DFT results

DFT (r2SCAN) run on AuRh4Y5 (P4/mmm) finished: resistivity–mean free path product along the worst axis = 18.1 ×10⁻¹⁶ Ω m²
DFT (r2SCAN) run on Ti3PdZn2 (Pmmm) finished: density of electronic states at εF = 0.63 per eV per atom
r2SCAN shifted to the HSE06 gap run on InFrO2 (I-42d) finished: direct-transition absorption onset at α = 1 × 10⁴ cm⁻¹ = 3.15 eV, theoretical absorption edge offset above Eg = 0.05 eV, direct-transition absorption onset at α = 10 × 10⁴ cm⁻¹ = 3.86 eV, optical absorption coefficient for vertical transitions at a wavelength of 589 nm = 0.00 per μm, ideal solar cell efficiency η (thickness L = 0.5 μm, direct absorption) = 3.1 %
DFT (r2SCAN) run on Hf2FeGa3 (P63/mmc) finished: formation energy from the elements = -0.44 eV/atom